{"formula": "Cu3Mg2SbO6", "sg": "R-3c", "xc": "r2SCAN meta-GGA", "ε_∞ (r2SCAN)": 4.87}
{"formula": "Y4ZrN5", "sg": "I4/mmm", "case": "(001) surface", "xc": "r2SCAN meta-GGA", "specific surface energy [J m-2]": 1.12}
{"formula": "Zn2Si2SbAs3", "sg": "C2", "xc": "HSE06 hybrid DFT", "theoretical E_g (direct) [eV]": 1.38}
{"formula": "InGaTe3", "sg": "Cc", "xc": "DFT (PBEsol)", "theoretical E_gap [eV]": 0.63}
{"formula": "CaY2O4", "sg": "Fd-3m", "xc": "r2SCAN meta-GGA", "lattice contribution to the thermal conductivity at 600 K, maximized over direction (Boltzmann equation, r2SCAN functional) [W/m-K]": 7.68}
{"formula": "clinopyroxene magnesium metagermanate", "xc": "r2SCAN meta-GGA", "a-axis lattice thermal conductivity at 300 K (r2SCAN, phonon BTE) [W/m-K]": 10.79, "BTE-calculated b-direction phonon thermal conductivity κ_ph at 300 K in r2SCAN [W/m-K]": 9.85, "phonon thermal conductivity along the c axis at 300 K from r2SCAN Boltzmann transport calculations [W/m-K]": 16.54, "phonon mean free path at 50% cumulative lattice thermal conductivity at 300 K (BTE, r2SCAN) [nm]": 76.6, "κ_L (avg., isotopically pure, 300 K, r2SCAN-BTE) [W/m-K]": 13.07, "four-phonon contribution to the total scattering rate of heat-carrying phonons at 300 K (BTE, r2SCAN) [%]": 3.4}
{"formula": "In4GeSb2Te", "sg": "I-42m", "case": "(110) surface", "xc": "r2SCAN meta-GGA", "specific surface energy [J m-2]": 0.45}
{"formula": "LaTh3N4", "sg": "Cmmm", "xc": "r2SCAN meta-GGA", "E_f [eV per atom]": -1.71}
{"formula": "chalcopyrite BeGeP2", "xc": "evGW0 from r²SCAN", "lowest direct quasiparticle bandgap at the evGW₀ level [eV]": 2.17}
{"formula": "ordered Hf0.5Zr0.5TiAs", "sg": "I4mm", "case": "(112) slab", "xc": "r2SCAN meta-GGA", "specific surface energy [J m-2]": 1.73}
{"formula": "La4Pt2I3", "sg": "P-3m1", "case": "(0001) surface", "xc": "r²SCAN+rVV10", "specific surface energy [J m-2]": 0.12}
{"formula": "Ba3Nb2S7", "sg": "I4/mmm", "xc": "anisotropic Eliashberg theory in r²SCAN", "anisotropic Eliashberg Tc with the r2SCAN functional (incl. SOC correction, if any) [K]": 0.4}
{"formula": "I-copper tungsten selenide", "xc": "an optimally tuned hybrid with spin-orbit coupling", "theoretical E_gap [eV]": 2.12}
{"formula": "Ca10InNb5O24", "sg": "P1", "xc": "HSE06 hybrid DFT", "net magnetization [μB per atom]": 0.00}
{"formula": "celestine (strontium sulfate)", "sg": "Pnma", "xc": "HSE06 hybrid DFT", "theoretical E_g (direct) [eV]": 8.28}
{"formula": "BaZn2O3", "sg": "Immm", "xc": "r2SCAN meta-GGA", "electronic dielectric constant": 4.37, "lowest Γ-point optical vibrational wavenumber [1/cm]": 91, "highest zone-centre vibrational frequency including the LO shift [1/cm]": 607}
{"formula": "Sr3GaN3", "sg": "P63/m", "xc": "r²SCAN+rVV10", "theoretical E_gap [eV]": 0.85}
{"formula": "Mn2Sn3O8", "sg": "P63mc", "xc": "r²SCAN+U", "E_f [eV per atom]": -1.93}
{"formula": "iron diboride", "sg": "Pnma", "xc": "strained cells' stresses (r²SCAN)", "longitudinal elastic constant c_l (input to AMSET) [GPa]": 667}
{"formula": "TaV2C", "sg": "P4/nmm", "xc": "linear response in r²SCAN", "electron-phonon mass enhancement parameter λ at the r2SCAN level": 0.74}
{"formula": "MgVO3", "sg": "Cmcm", "xc": "HSE06 hybrid DFT", "theoretical E_g (direct) [eV]": 4.24}
{"formula": "Ta5W3", "sg": "P4/mmm", "case": "(112) surface", "xc": "r²SCAN+rVV10", "specific surface energy [J m-2]": 3.49}
{"formula": "Th3Cd2C", "sg": "P4132", "xc": "r2SCAN meta-GGA", "crystallographic density D_x [g/cc]": 10.59, "energy relative to the most stable decomposition products [meV atom⁻¹]": 81, "cohesive energy (E_coh) [eV per atom]": 4.82, "electronic DOS g(E_F) [per eV per atom]": 0.71}
{"formula": "cadmium diarsenide", "sg": "P-3m1", "case": "(01-12) slab", "xc": "r²SCAN+D4", "specific surface energy [J m-2]": 0.46}
{"formula": "CaRuRhSi2", "sg": "I-4m2", "xc": "r2SCAN meta-GGA", "crystallographic density D_x [g/cc]": 5.96, "energy relative to the most stable decomposition products [meV atom⁻¹]": -11, "cohesive energy (E_coh) [eV per atom]": 5.56, "electronic DOS g(E_F) [per eV per atom]": 0.47}
{"formula": "Fe3Co4Ge", "sg": "R-3m", "case": "(11-20) slab", "xc": "r2SCAN meta-GGA", "work function [eV]": 4.80}
{"formula": "NaNdO2", "sg": "I41/amd", "case": "temperature: 300, carriers: electrons, doping: 19", "xc": "r2SCAN meta-GGA", "longitudinal elastic constant c_l (input to AMSET) [GPa]": 153}
{"formula": "Mg2PbGeP4", "sg": "I-4", "xc": "perturbation theory (r²SCAN)", "electronic dielectric constant supplied to AMSET": 9.7}
{"formula": "Ba4Zr3O10", "sg": "I4/mmm", "case": "(001) slab", "xc": "r²SCAN+rVV10", "specific surface energy [J m-2]": 0.73}
{"formula": "SrSn3S4", "sg": "R-3m", "xc": "HSEsol", "net magnetization [μB per atom]": 0.00}
{"formula": "TaNbW", "sg": "Fmm2", "xc": "r²SCAN+rVV10", "crystallographic density D_x [g/cc]": 14.85, "energy relative to the most stable decomposition products [meV atom⁻¹]": 45, "cohesive energy (E_coh) [eV per atom]": 7.86, "electronic DOS g(E_F) [per eV per atom]": 0.93}
{"formula": "InSiSe3", "sg": "P-31m", "xc": "AMSET without the carriers' screening of phonons (r²SCAN's bands fitted to HSE06's, with spin-orbit coupling)", "electron mobility at 600 K (AMSET) [cm² V⁻¹ s⁻¹]": 119, "maximum n-type power factor at 600 K (AMSET) [μW/(cm K²)]": 4.7, "n-type Seebeck coefficient S (10¹⁹ cm⁻³, 600 K, AMSET) [μV K⁻¹]": -170, "zT_max (n-type, 600 K, assumed κ_lat)": 0.22, "second-best-axis μ_n at 600 K computed with AMSET [cm² V⁻¹ s⁻¹]": 128, "electron POP scattering rate at 600 K (undoped crystal) [per ps]": 84.5}